DFT results

crystal & symmetry & system & functional & remark & defect formation energy [eV] \\
\hline
tetragonal Pd$_{2}$CuSn & No. 123 & neutral palladium vacancy (V$_{\mathrm{Pd}}$) (next to 4 Cu, 4 Pd and 4 Sn), 32-atom supercell, elemental reference states & rev-vdW-DF2 & doubtful: it includes the strain energy of another functional's geometry & 0.97 \\
HfTaS2Te2 & P3m1 & neutral S vacancy (next to 3 Ta), 24-atom cell, from the pure elements & rVV10 & - & 3.04 \\
rhombohedral Hf$_{2}$CrMn$_{3}$ & No. 166 & neutral chromium vacancy (V$_{\mathrm{Cr}}$), 24-atom supercell, elemental reference states & SevenNet-l3i5 (machine-learned potential) & - & 1.63 \\
cubic TiRuNiAl & No. 216 & neutral aluminum-on-nickel antisite defect (Al$_{\mathrm{Ni}}$), 32-atom supercell, elemental reference states & vdW-DF-cx & doubtful: it includes the strain energy of another functional's geometry & 0.73 \\
rhombohedral ScVCr$_{2}$O$_{6}$ & No. 146 & neutral chromium-on-scandium antisite defect (Cr$_{\mathrm{Sc}}$), 40-atom supercell, elemental reference states & PBEsol & - & 3.73 \\
NbCo2Sn & Pmma & neutral Sn vacancy (14-fold site), 32-atom cell, from the pure elements & r²SCAN & doubtful & 2.07 \\
rhombohedral In$_{7}$PAs$_{4}$Sb$_{2}$ & No. 160 & neutral arsenic-on-indium antisite defect (As$_{\mathrm{In}}$) (site 3 of 7), 42-atom supercell, elemental reference states & r2SCAN+rVV10 & doubtful: it includes the strain energy of another functional's geometry & 1.41 \\
monoclinic ordered Sn$_{0.2}$Ge$_{0.6}$Si$_{0.2}$ & No. 8 & neutral germanium-on-silicon antisite defect (Ge$_{\mathrm{Si}}$) (site 2 of 2), 30-atom supercell, elemental reference states & PET-OMat-S (machine-learned potential) & - & -0.16 \\
Mg3PdGa2Al3 & P31m & neutral Mg vacancy, 27-atom cell, from the pure elements & PBEsol & - & 1.52 \\
cubic VRu$_{2}$Zn & No. 225 & neutral ruthenium vacancy (Vac$_{\mathrm{Ru}}$), 32-atom supercell, elemental reference states & r2SCAN+D3(BJ)-ATM & - & 1.98 \\
tetragonal Ag$_{2}$HgI$_{4}$ & No. 82 & neutral mercury vacancy (V$_{\mathrm{Hg}}$), 35-atom supercell, elemental reference states & PBEsol & - & 1.84 \\
orthorhombic CsB$_{3}$H$_{8}$ & No. 63 & neutral boron vacancy (V$_{\mathrm{B}}$) (3-fold site), 72-atom supercell, elemental reference states & r²SCAN & doubtful: it includes the strain energy of another functional's geometry & 2.71 \\
RhMn$_{3}$Te$_{8}$ & - & neutral rhodium-on-manganese antisite defect (Rh$_{\mathrm{Mn}}$) in a sheet, 36-atom supercell, elemental reference states & PBEsol & - & -0.50 \\
tetragonal Ca$_{4}$ZnAl & No. 123 & neutral zinc vacancy (V$_{\mathrm{Zn}}$), 24-atom supercell, elemental reference states & mBEEF & doubtful: it includes the strain energy of another functional's geometry & 1.07 \\
orthorhombic MgSc$_{2}$In & No. 47 & neutral scandium vacancy (V$_{\mathrm{Sc}}$), 32-atom supercell, elemental reference states & PET-MAD-S 1.6 (machine-learned potential) & - & 1.69 \\
trigonal TlGeSbBr$_{6}$ & No. 149 & neutral oxygen interstitial defect (O$_{\mathrm{i}}$), 27-atom supercell, elemental reference states & r²SCAN & - & 2.71 \\
rhombohedral Ti$_{2}$TaNbC$_{4}$ & No. 166 & neutral titanium-on-tantalum antisite defect (Ti$_{\mathrm{Ta}}$), 32-atom supercell, elemental reference states & PBEsol & - & -0.51 \\
InSe$_{2}$ & - & neutral selenium-on-indium antisite defect (Se$_{\mathrm{In}}$) in a sheet, 24-atom supercell, In-rich conditions & MS0 & doubtful: it includes the strain energy of another functional's geometry & 3.08 \\
monoclinic Ge$_{2}$Sb$_{4}$STe$_{7}$ & No. 8 & neutral tellurium vacancy (V$_{\mathrm{Te}}$) (site 4 of 7), 42-atom supercell, elemental reference states & r2SCAN+rVV10 & - & 1.62 \\
Fe6CoPtNi4 & Cm & neutral Ni-on-Fe antisite (site 2 of 6), 36-atom cell, from the pure elements & MACE-MPA-0 (machine-learned potential) & - & -0.09 \\
trigonal W$_{3}$SnS$_{7}$Se & No. 156 & neutral fluorine interstitial defect (F$_{\mathrm{i}}$), 36-atom supercell, elemental reference states & rev-vdW-DF2 & doubtful: it includes the strain energy of another functional's geometry & 1.03 \\
trigonal ZrNb$_{2}$MoS$_{8}$ & No. 156 & neutral sulfur vacancy (V$_{\mathrm{S}}$) (site 6 of 8), 36-atom supercell, elemental reference states & r2SCAN+rVV10 & - & 3.33 \\
monoclinic SrCu$_{12}$ & No. 12 & neutral copper vacancy (V$_{\mathrm{Cu}}$) (12-fold site), 26-atom supercell, Cu-rich conditions & HSE06 & doubtful: it includes the strain energy of another functional's geometry & 0.77 \\
orthorhombic Mg$_{2}$PtPd$_{3}$ & No. 65 & neutral palladium vacancy (V$_{\mathrm{Pd}}$) (next to 4 Mg, 4 Pd and 4 Pt), 36-atom supercell, elemental reference states & MACE-MPA-0 (machine-learned potential) & - & 1.39 \\
monoclinic Sn$_{2}$Ge$_{5}$C & No. 6 & neutral tin vacancy (V$_{\mathrm{Sn}}$) (next to 3 Ge and 1 Sn), 32-atom supercell, elemental reference states & r²SCAN & - & 0.84 \\
triclinic PtInF$_{6}$ & No. 2 & neutral indium vacancy (V$_{\mathrm{In}}$), 32-atom supercell, elemental reference states & PET-OMAD-S (machine-learned potential) & - & 3.28 \\
orthorhombic GaAl$_{4}$P$_{2}$As$_{3}$ & No. 44 & neutral phosphorus vacancy (V$_{\mathrm{P}}$) (next to 4 Al), 30-atom supercell, elemental reference states & MACE-MPA-0 (machine-learned potential) & - & 3.65 \\
ZrNb3V8 & P3m1 & neutral Nb-on-V antisite (site 1 of 4), 36-atom cell, from the pure elements & r2SCAN+D3(BJ) & - & 0.34 \\
trigonal MgGa$_{2}$SnO$_{6}$ & No. 164 & neutral magnesium-on-gallium antisite defect (Mg$_{\mathrm{Ga}}$), 40-atom supercell, elemental reference states & PET-OMat-S (machine-learned potential) & doubtful: it relaxed to a cell whose proportions differ from the given one's by over 8% & 0.04 \\
orthorhombic CsPbCl$_{3}$ & No. 62 & neutral chlorine vacancy (V$_{\mathrm{Cl}}$) (site 1 of 2), 40-atom supercell, elemental reference states & PET-MAD-S 1.6+D3(BJ) (machine-learned potential) & - & 3.70 \\
cubic Pt$_{7}$Ge & No. 225 & neutral germanium vacancy (V$_{\mathrm{Ge}}$), 32-atom supercell, Pt-rich conditions & r2SCAN+rVV10 & - & 0.42 \\
tetragonal MoPt$_{3}$ & No. 139 & neutral platinum vacancy (V$_{\mathrm{Pt}}$) (site 2 of 2), 36-atom supercell, Pt-rich conditions & PBEsol & - & 2.13 \\